Simulation summary

With r2SCAN meta-GGA, we obtain for half-Heusler MnCoSb a G of 61.1 GPa, a Young's modulus (Y) of 153 GPa, a Poisson's ratio of 0.25, a mass per unit volume of 7.84 g/cm³, a B of 103 GPa and an AU of 0.00.
With r2SCAN meta-GGA, we obtain for Mg2Pt4AlSi3 (P-4m2) (remark: elastically unstable) a stiffness matrix element C11 of 151 GPa, a stiffness matrix element C12 of 154 GPa, a stiffness matrix element C13 of 131 GPa, a stiffness matrix element C33 of 252 GPa, a stiffness matrix element C44 of 21.4 GPa and a stiffness matrix element C66 of 59.6 GPa.
Calculations on Ca4PdGa (C2/c) with r2SCAN meta-GGA yield a Drude plasma energy ħΩ_p of 2.32 eV, a square root of the mean-square Fermi velocity of 3.20 ×10⁵ m/s, a ρλ of 32.3 ×10⁻¹⁶ Ω m², a minimum plasma frequency of 2.23 eV, an ωp,max of 2.42 eV and a figure of merit ρλ along the optimal transport axis of 31.7 ×10⁻¹⁶ Ω m².
Calculations on La3MgPt2AuIn2 (Amm2) with r2SCAN meta-GGA yield a calculated band gap of 0.00 eV.
Calculations on Sr2IO6 (P4/mnc) with r2SCAN meta-GGA yield a N(EF) with SOC of 0.12 per eV per atom.
With r2SCAN meta-GGA, we obtain for TaCrPt6 (P4/mmm) a CIE L* of 80, an a* coordinate in CIELAB color space of 3, a b* value of -2 and a chroma C* of 3.
With HSE06 hybrid DFT, we obtain for C14H14ClNO5 (P21) a calculated band gap of 3.06 eV.
With r2SCAN+rVV10, we obtain for K3AuS2 (R-3c) a K 3p electron count per atom (filled states) of 6.0, a band center ε_3p − E_VBM of occupied K states of -13.25 eV, an Au 5d electron count per atom (filled states) of 9.7, a band center ε_5d − E_VBM of occupied Au states of -3.11 eV, a S 3p electron count per atom (filled states) of 5.2 and a band center ε_3p − E_VBM of occupied S states of -1.23 eV.